DFT results

In2Ni3Ca [P6/mmm, No. 191] by PBEsol+DMFT → theoretical band-gap energy 0.0 eV